Compound  System  Functional  Remark  Result
gaseous ReBr3  -  r²SCAN-D4//PBE0-D3(BJ)  -  triplet energy relative to the quintet 33.1 kJ mol⁻¹; energy of the broken-symmetry singlet relative to the quintet 49.1 kJ/mol
gaseous Fe(iPr-fmd)2  iPr-fmd: N,N'-diisopropylformamidinato  PBE0-D3(BJ)  -  triplet energy relative to the quintet 48.2 kJ mol⁻¹
gaseous Fe(acnac)2  acnac: 4-methylamino-3-penten-2-onato  ωB97M-V//PBE0-D3(BJ)  -  triplet energy relative to the quintet 32.6 kJ mol⁻¹
gaseous Fe(nacnac)2  nacnac: N,N'-dimethyl-2,4-pentanediiminato  r²SCAN-D4//PBE0-D3(BJ)  a ground state's spin is unsure  triplet energy relative to the quintet 17.4 kJ mol⁻¹; energy of the broken-symmetry singlet relative to the quintet 33.4 kJ/mol